| Compound | Space group | Case | Functional | Result |
|---|---|---|---|---|
| Hf5Pt3 | I4/mcm | neutral Hf vacancy (4-fold site), 32-atom cell | r²SCAN+SOC | DOS near EF (about ±0.4 eV) 0.907 states/eV per atom |
| HfZr₃STe₇ | No. 156 | - | HSE06+D3(BJ) | DOS near EF (about ±0.4 eV) 0.194 states/eV per atom |
| La₈SiBi₅ | No. 82 | neutral point defect Siᵢ, 28-atom supercell | PBEsol | DOS near EF (about ±0.4 eV) 0.775 states/eV per atom |
| SnGe11 | Pm | - | PBEsol | DOS near EF (about ±0.4 eV) 0.069 states/eV per atom |
| Y₃Si₄ | No. 63 | neutral point defect V(Si) (next to 2 Si), 28-atom supercell | r2SCAN | DOS near EF (about ±0.4 eV) 0.405 states/eV per atom |
| Cs₃RbHg₄ | No. 1 | - | HSE12s+SOC | DOS near EF (about ±0.4 eV) 0.619 states/eV per atom |
| FePd7 | Fm-3m | neutral Pd vacancy (next to 2 Fe and 10 Pd), 32-atom cell | r2SCAN | DOS near EF (about ±0.4 eV) 0.981 states/eV per atom; spin polarization near EF -47.74 %; total spin magnetic moment of the cell 24.09 μB; largest on-site spin moment 3.648 μB |
| TiVRuSi₂ | No. 26 | - | vdW-DF-cx | DOS near EF (about ±0.4 eV) 0.859 states/eV per atom |
| V₆AlSn | No. 200 | neutral point defect Vac(Al), 32-atom supercell | r2SCAN | DOS near EF (about ±0.4 eV) 1.232 states/eV per atom |
| D03 Fe₃Si | - | point defect Ni(Si), 1-in-8 replacement | r2SCAN | DOS near EF (about ±0.4 eV) 0.775 states/eV per atom; spin polarization near EF -47.98 %; total spin magnetic moment of the cell 55.86 μB; largest on-site spin moment 2.646 μB |
| TiCu2Al | Fm-3m | In substituting for Al, 1 in 8 | HSE06 | DOS near EF (about ±0.4 eV) 0.309 states/eV per atom |
| Ir4Zn3Si | I4/mmm | Cu substituting for Zn (14-fold site), 1 in 12 | HSE06 | DOS near EF (about ±0.4 eV) 0.229 states/eV per atom |
| IrWO5 | Amm2 | neutral Ir vacancy, 28-atom cell | vdW-DF-cx | DOS near EF (about ±0.4 eV) 0.266 states/eV per atom |
| Ir₂PtNiAl₄ | No. 99 | point defect Zn(Ir) (8-fold site), 1-in-8 replacement | OFR2 | DOS near EF (about ±0.4 eV) 0.305 states/eV per atom |
| Y₂AuZn₅ | No. 11 | point defect Sn(Zn) (6-fold site), 1-in-20 replacement | HSE06 | DOS near EF (about ±0.4 eV) 0.442 states/eV per atom |
| TiPd₂Au₄ | No. 12 | point defect W(Ti), 1-in-4 replacement | HSE06 | DOS near EF (about ±0.4 eV) 0.316 states/eV per atom |
| hexagonal Ni₃Sn | - | - | PBEsol | DOS near EF (about ±0.4 eV) 0.825 states/eV per atom |
| ZrFe₆P₄ | No. 187 | - | r²SCAN-L | DOS near EF (about ±0.4 eV) 0.667 states/eV per atom |
| cubic perovskite BaMoO3 | Pm-3m | Sn substituting for Mo, 1 in 8 | PBEsol | DOS near EF (about ±0.4 eV) 0.352 states/eV per atom |
| Ti₂Si | No. 140 | point defect Zn(Si), 1-in-8 replacement | LDA | DOS near EF (about ±0.4 eV) 0.853 states/eV per atom |
| Nb₂TaV₂Al | No. 12 | - | SCAN | DOS near EF (about ±0.4 eV) 0.976 states/eV per atom |
| NbSnS₂Se₂ | No. 164 | point defect Sb(Sn), 1-in-4 replacement | r²SCAN+SOC | DOS near EF (about ±0.4 eV) 0.371 states/eV per atom |
| BaPt2Zn4 | P42/mnm | Au substituting for Pt, 1 in 8 | OFR2 | DOS near EF (about ±0.4 eV) 0.311 states/eV per atom |
| Pd₉CuSn₂ | No. 123 | - | HISS | DOS near EF (about ±0.4 eV) 0.479 states/eV per atom |